Ga2O3 (gallium oxide) (R-3c, rhombohedral), corundum-type structure, in tension along [0001], other stresses relaxed | r2SCAN (remark: past the first instability in r2SCAN) | lowest phonon frequency (over a small supercell's wavevectors without the translations, negative if imaginary, at 12.5% tensile strain): 2.84 THz | lowest phonon frequency (over a small supercell's wavevectors without the translations, negative if imaginary, at 15% tensile strain): 2.10 THz | lowest phonon frequency (over a small supercell's wavevectors without the translations, negative if imaginary, at 17.5% tensile strain): -0.59 THz
ZrB2 (P6/mmm), AlB2-type structure, in tension along [10-10], other stresses relaxed | r2SCAN | lowest phonon frequency (over a small supercell's wavevectors without the translations, negative if imaginary, at 8.8% tensile strain): 5.38 THz